First-principles data

- clean InP(110), reaction Al(CH3)3(g) → Al(CH3)2* + CH3* (dissociative adsorption; Al(CH3)2 goes to the P atom and CH3 to the In atom) at two bonded surface atoms (bare In and bare P), 1.47 nm² cell: r²SCAN+rVV10 saddle-point distance R(Al···P) of the bond formed in the reaction 2.34 Å, saddle-point distance R(C···In) of the bond formed in the reaction 2.22 Å, TS bond length of the scissile Al-C bond 2.77 Å
- amorphous multicomponent oxide with In, Ga and Zn cations in a mole ratio of 1:1:4, Zn atom (bonded to 4 O; 3.36 Å from the defect) at an O vacancy (charge +2; the missing O was bonded to 1 In, 1 Ga and 1 Zn; nearest metals In at 2.2 Å, Zn at 2.3 Å, Ga at 2.8 Å, Zn at 3.1 Å and Zn at 3.4 Å): r²SCAN (remark: such values missed their lab check; a learned potential made the glass) ⁶⁷Zn C_Q -14.1 MHz, electric field gradient asymmetry parameter 0.18